rutile TiO2 with 2 Al for Ti and 1 O vacancy in 8 formula units, lowest arrangement found, (110) film clamped to the lattice of MoO2, space group P1 by r2SCAN+rVV10 (remark: not checked against measurements) → O character of the VBM 0.95, Ti character of the VBM 0.05, CBM Ti fraction 0.86, CBM O fraction 0.12